Simulation summary

## W3Te2Se4 (space group P-6m2, No. 187), (0001) surface plane, top layer Se, then W, Se and Te, from the bulk band edges
r2SCAN+rVV10 results
EA: 4.0 eV

## GaP2O6F (space group C2/c, No. 15), (110) surface plane, top layer O, then PO, from the bulk band edges
r²SCAN results
EA: 4.9 eV

## BaSrCa2Se4 (barium strontium calcium selenide) (space group P2/m, No. 10), (10-1) surface plane, top layer BaCaSe2, then Se, from the bulk band edges
r2SCAN+rVV10 results
EA: 2.2 eV

## HgC4N3H5Cl2 (space group P2_1/m, No. 11), (011) surface plane, top layer H (out of NH2), then HCl (out of HCl2), 2 C (out of C3N), HgCNH (out of HgC2N2H2), CN (out of C3N), 2 Cl (out of HCl2), NH (out of NH2) and H, from the bulk band edges
HSE06 results
EA: 2.6 eV

## Tm(NO3)3 (space group P2_1/c, No. 14), (201) surface plane, top layer 2 O (out of 5 O), then O (out of TmNO2), NO (out of N2O), N (out of N2O), Tm (out of TmNO2), 2 O (out of 5 O), O, 3 O (out of 5 O), NO2 (out of TmNO2), NO (out of N2O), N (out of N2O), TmNO (out of TmNO2), 3 O (out of 5 O) and O, from the bulk band edges
HSE06 results
remark: 4f levels left out
EA: 3.7 eV

## LuYO3 (lutetium yttrium oxide) (space group C2, No. 5), (110) surface plane, top layer O, then YO and Y2O, from the bulk band edges
r²SCAN results
EA: 0.6 eV

## CdZn4Se4S (space group Imm2, No. 44), (152) surface plane, top layer CdZn4Se4S, then CdZn4Se4S, from the bulk band edges
HSE06 results
EA: 4.1 eV

## C12H12Br2N2Zn (space group P-1, No. 2), (01-1) surface plane, top layer H (out of CH3), then CH (out of ZnCH2), half a plane of C, N, 2 H (out of 3 H) and CH, from the bulk band edges
r2SCAN+rVV10 results
EA: 2.5 eV